Simulation summary

[r²SCAN] vanadium disilicide (P6_222), S trapped at a vacancy of V, S adjacent to 6 Si and 1 V (remark: not checked against measurements): Eb of interstitial S to the vacancy (no ZPE, Eb > 0 for attraction) = 3.58 eV, interstitial S–vacancy binding energy including zero-point energy (positive = attractive) = 3.59 eV
[r2SCAN+rVV10 on rescaled r2SCAN geometries] wolfram (Pm-3n), S trapped at a vacancy, most stable of the nonequivalent W vacancy sites, S neighboring 8 W (remark: not checked against measurements): Eb of interstitial S to the vacancy (no ZPE, Eb > 0 for attraction) = 5.81 eV, Eb(S–vacancy) for interstitial S (positive = bound, incl. r²SCAN ZPE) = 5.85 eV
[r2SCAN on rescaled RPBE geometries] Co (Fm-3m), S trapped at a vacancy, ferromagnetic, S next to 12 Co (remark: not checked against measurements; it has a very soft mode at the vacancy, so its vibrations are rough; this functional tends to overestimate metals' moments): Eb(S–vacancy) for interstitial S (positive = attractive, incl. RPBE ZPE) = 3.62 eV